DFT results

formula  functional  r_N–H (new bond in product 2) [Å]  Mayer bond order between the newly bonded N and H atoms in the second product  N Hirshfeld charge (product 2) [e]
gas-phase abstraction SiH(N(CH3)2)3 + NH2 → SiH(N(CH2)(CH3))(N(CH3)2)2 + NH3  ωB97X-D3(BJ)  1.01  1.00  -0.33